First-principles data

At the PBEsol+DMFT level, a neutral O vacancy (site 1 of 3) in Ti4CO5 (P-1) (30-atom cell) shows a largest lasting moment of a d shell in the paramagnet of 0.112 μB and a largest instantaneous moment of a d shell of 1.430 μB.
At the DFT-r2SCAN level, Ag(Cu) in trigonal AuCu (#164) (1 of 18 replaced) shows a density of states within about 0.4 eV of the Fermi level of 0.300 states/eV per atom.
At the DFT-PBEsol level, rhombohedral LiSnBr3 (11-20) (#161) (3.6 Å thick film) shows an ionization energy of 6.5 eV.
According to DFT-r2SCAN, a neutral Cl vacancy in a sheet of CdCl2 (36-atom cell) has a height between the outermost atoms of 3.036 Å, a mean outward shift of the defect site's first shell of neighbours of -0.096 Å and a largest shift of a host atom of 0.173 Å.
According to v2-sregTM, a neutral N vacancy (site 3 of 4) in V3W3N4 (P4mm) (40-atom cell) has a density of states within about 0.4 eV of the Fermi level of 0.507 states/eV per atom.
At the DFT-r2SCAN level, tetragonal CsMgTlF4 (#107) shows a volume of 18 Å³ per atom.
At the DFT-PBEsol level, Zn(Co) in rhombohedral La2CoAlO6 (#148) (1 of 4 replaced) shows a net spin moment of the cell of 1 μB and a largest spin moment on one atom of 0.259 μB.
At the DFT-HSE06 level, cubic MgPd2Cu (110) (#225) (10.7 Å thick film) shows a work function of 4.1 eV.
At the DFT-r2SCAN level, a neutral Sc-on-Hf antisite (next to 3 Hf, 1 Sc and 12 Zn) in ScHf3Zn8 (P3m1) (36-atom cell) shows a density of states within about 0.4 eV of the Fermi level of 0.793 states/eV per atom.
At the DFT-PBEsol level, neutral V(Ge) in monoclinic Ni3GeSi2 (#11) (relative to the pure elements, supercell of 24 atoms) shows a formation energy of 1.2 eV.
According to DFT-HSE06, a neutral Al vacancy (next to 4 Co and 4 Ni) in Co2PtNi2Al5 (P4mm) (40-atom cell) has a density of states within about 0.4 eV of the Fermi level of 0.255 states/eV per atom.
At the DFT-HSE06 level, ZrTiAs2 (P63mc) (remark: doubtful: it includes the strain energy of another functional's geometry) shows a formation energy of -1.2 eV per atom.
At the DFT-r2SCAN level, neutral V(Mg) in tetragonal MgPd5Bi (#123) (relative to the pure elements, supercell of 28 atoms) shows a formation energy of 3.5 eV.
At the DFT (LDA) level, Pb(Ta) in tetragonal TiTaV2Ge2 (#99) (1 of 4 replaced) shows a density of states within about 0.4 eV of the Fermi level of 0.689 states/eV per atom.
According to DFT-r2SCAN, La2IrPt3Si4 (P-4m2) has a density of states within about 0.4 eV of the Fermi level of 0.456 states/eV per atom.
According to DFT (LDA), HfTaAl4 (F-43m) has a density of states within about 0.4 eV of the Fermi level of 0.459 states/eV per atom.